Simulation summary

Compound & Space group & Functional & Remark & top zone-centre optical mode [cm-1] \\
\hline
GaNaAsH & P6₃mc & GGA-PBEsol & without LO-TO splitting & 1603 \\
AuBSe₂ & I4̄2d & r²SCAN & without LO-TO splitting & 556 \\
Co₃Hf₂Ge & P6₃/mmc & SevenNet-0 (machine-learned potential) & without LO-TO splitting & 298 \\
SnBa₂Te₃ & P3̄m1 & PET-OMat-S (machine-learned potential) & without LO-TO splitting & 119 \\
Bi₉Se₄S₂ & P1̄ & PET-OMAD-S (machine-learned potential) & without LO-TO splitting & 200 \\
Cu₂NiCo₃ & P4mm & EAM (force field) & without LO-TO splitting & 309 \\
Sc₅AsS₄ & Immm & MACE-MPA-0 (machine-learned potential) & without LO-TO splitting & 287 \\
Zn₄CdS₂Se₃ & I4̄m2 & PET-OMat-S (machine-learned potential) & without LO-TO splitting & 297 \\